Simulation summary

NaCl-type cerium nitride(110) surface, slab thickness = 8.8 Å / GGA-PBEsol / vacuum work function: 2.14 eV
LaAgPb(11-20) surface [P6<sub>3</sub>mc], slab thickness = 9.7 Å / HISS+SOC / vacuum work function: 3.48 eV
ScZrRuIr(110) surface [F-43m], slab thickness = 9.1 Å / r²SCAN / vacuum work function: 4.23 eV
RbK3Na2As2 [P3m1], (11-20) surface plane, slab thickness = 13.3 Å / LDA (remark: doubtful) / vacuum work function: 2.94 eV
PdAu4Al [Amm2], (010) surface, 6.0 Å film / r²SCAN (remark: doubtful) / vacuum work function: 4.75 eV
Mg<sub>2</sub>PdSn<sub>2</sub>(101) surface [I4<sub>1</sub>/amd], slab thickness = 9.1 Å / mBEEF / vacuum work function: 3.95 eV
ZrNb2C2, (100) film, about 10 Å thick (on the ordered crystal's own axes), with Si for the outermost C / GGA-PBEsol / vacuum work function: 4.61 eV
RuCo<sub>2</sub>PtAl<sub>4</sub>(11-20) surface [R-3m], slab thickness = 8.3 Å / HSE / vacuum work function: 4.81 eV